* gas-phase dissociative electron attachment e⁻ + V(OMe)3 → V(OMe)2⁻ + OCH3: PBE0-D3(BJ)//ωB97X-D3(BJ) (remark: not checked against measurements) thermochemical threshold at 0 K 3.07 eV
* gas-phase dissociative ionization e⁻ + GaMe(NHtBu) → Ga(NHtBu) + CH3⁺ + 2 e⁻: r²SCAN-D4//ωB97X-D3(BJ) (remark: not checked against measurements) thermochemical threshold at 0 K 11.27 eV
* W(CO)₂⁻ + C₆H₆⁺ ion-pair channel of gas-phase W(C₆H₆)(CO)₂ under electron impact: B2GP-PLYP-D3(BJ)//ωB97X-D3(BJ) (remark: not checked against measurements) thermochemical threshold at 0 K 11.36 eV
* gas-phase electron-impact dissociative ionization AlCl(SH) + e⁻ → SH⁺ + AlCl + 2e⁻: ωB97M-V//ωB97X-D3(BJ) (remark: not checked against measurements) thermochemical threshold at 0 K 12.23 eV